Calculated properties

* Co3PtAl4 (R3): PBEsol+SOC (remark: doubtful: it includes the strain energy of another functional's geometry) mixing enthalpy with respect to P213 PtAl and P213 CoAl 12.66 meV atom⁻¹
* Cu3VS3Se (R3m): vdW-DF3-opt2 volume per atom 19.5 Å³ per atom
* ZrIrGa5 (P4/mmm): r2SCAN meta-GGA phonon-limited basal-plane resistivity at room temperature 23.86 micro-ohm cm, phonon contribution to the c-axis resistivity at room temperature 58.94 micro-ohm cm, electron-phonon coupling constant λ 0.839, mean free path l_e of conduction electrons at room temperature 4.608 nm
* K3Au3P2 (R-3m): r2SCAN meta-GGA volume per atom 26.8 Å³ per atom